First-principles data

## baddeleyite-type HfO2, pair made of substitutional magnesium on the hafnium site and substitutional titanium on the hafnium site, M_tot = 0 μ_B at q = 0, M_tot = 1 μ_B at q = -1, metastable state at q = 0
DD-r²SCAN results
remark: may be a broken-symmetry spin state; one charge is never the lowest (negative U); from an extrapolated curve; such values missed their lab check
Franck–Condon relaxation energy in charge state 0 after a vertical transition from charge state -1: 1.21 eV
S (q = 0, from the q = -1 geometry): 40

## low quartz (SiO2), pair made of substitutional aluminum on the silicon site and substitutional tin on the silicon site, total spin moment of 0 μB in the -1 charge state and 1 μB in the -2 charge state
DFT-r2SCAN results
remark: the same atoms are lower as another defect; the pair isn't bound at some charges; such values missed their lab check
Franck–Condon relaxation energy in charge state -1 after a vertical transition from charge state -2: 1.92 eV
S (q = -1, from the q = -2 geometry): 82
ħω_eff, charge state q = -1, along the -1/-2 configuration coordinate: 20 meV
ħω_eff, charge state q = -2, along the -1/-2 configuration coordinate: 25 meV
photoluminescence linewidth at 0 K for recombination of a valence-band hole with the defect in charge state -2: 0.63 eV

## Si, pair made of bismuth at a substitutional site and tellurium at a substitutional site, total spin moment of 0 μB in the +1 charge state and 1 μB in the 0 charge state
HISS results
remark: it has rearranged away from the named sites; depends on the cell's size; such values missed their lab check
Franck–Condon relaxation energy in charge state +1 after a vertical transition from charge state 0: 0.04 eV
S (q = +1, from the q = 0 geometry): 1.5
ħω_eff, charge state q = +1, along the +1/0 configuration coordinate: 24 meV
Franck–Condon relaxation energy in charge state 0 after a vertical transition from charge state +1: 0.03 eV
S (q = 0, from the q = +1 geometry): 1.4
ħω_eff, charge state q = 0, along the +1/0 configuration coordinate: 22 meV

## GaAs, pair made of substitutional oxygen on the arsenic site and an arsenic vacancy defect, total spin moment of 0 μB in the 0 charge state and 1 μB in the -1 charge state
HISS results
remark: one charge is never the lowest (negative U); the same atoms are lower as another defect; such values missed their lab check
Franck–Condon relaxation energy in charge state 0 after a vertical transition from charge state -1: 0.41 eV
S (q = 0, from the q = -1 geometry): 31
ħω_eff, charge state q = 0, along the 0/-1 configuration coordinate: 13 meV
Franck–Condon relaxation energy in charge state -1 after a vertical transition from charge state 0: 0.39 eV
S (q = -1, from the q = 0 geometry): 27
ħω_eff, charge state q = -1, along the 0/-1 configuration coordinate: 14 meV

## β-Si3N4 (space group P63/m), pair made of substitutional carbon on the silicon site and substitutional germanium on the silicon site, M_tot = 0 μ_B at q = -2, M_tot = 1 μ_B at q = -3, metastable state at q = -2
HISS results
remark: one charge is never the lowest (negative U); such values missed their lab check
Franck–Condon relaxation energy in charge state -2 after a vertical transition from charge state -3: 1.82 eV

## 4H-SiC, pair made of a carbon-on-silicon antisite defect and substitutional phosphorus on the silicon site, Si_k–Si_k site pair, M(q = +1) = 0 μ_B, M(q = 0) = 1 μ_B
DFT-HSE06 results
remark: one charge is never the lowest (negative U); such values missed their lab check
Franck–Condon relaxation energy in charge state +1 after a vertical transition from charge state 0: 1.25 eV
S (q = +1, from the q = 0 geometry): 17
ħω_eff, charge state q = +1, along the +1/0 configuration coordinate: 72 meV
ħω_eff, charge state q = 0, along the +1/0 configuration coordinate: 45 meV
photoluminescence linewidth at 0 K for recombination of a valence-band hole with the defect in charge state 0: 0.39 eV

## bixbyite In2O3 (space group Ia-3), Hg on In's site, on the In site with 6 O neighbours at a mean 2.19 Å, net spin 0 μB at charge +1 and 1 μB at charge 0
DFT-HSE06 results
remark: such values missed their lab check
Franck–Condon relaxation energy in charge state +1 after a vertical transition from charge state 0: 0.83 eV
S (q = +1, from the q = 0 geometry): 19
ħω_eff, charge state q = +1, along the +1/0 configuration coordinate: 38 meV
Franck–Condon relaxation energy in charge state 0 after a vertical transition from charge state +1: 1.03 eV
S (q = 0, from the q = +1 geometry): 25
ħω_eff, charge state q = 0, along the +1/0 configuration coordinate: 36 meV

## alpha-Al2O3 (space group R-3c), pair made of substitutional yttrium on the aluminum site and an oxygen vacancy defect, M_tot = 0 μ_B at q = +2, M_tot = 1 μ_B at q = +1, metastable state at q = +2
DD-r²SCAN results
remark: such values missed their lab check
Franck–Condon relaxation energy in charge state +2 after a vertical transition from charge state +1: 1.46 eV
S (q = +2, from the q = +1 geometry): 22
ħω_eff, charge state q = +2, along the +2/+1 configuration coordinate: 57 meV
Franck–Condon relaxation energy in charge state +1 after a vertical transition from charge state +2: 1.44 eV
S (q = +1, from the q = +2 geometry): 22
ħω_eff, charge state q = +1, along the +2/+1 configuration coordinate: 58 meV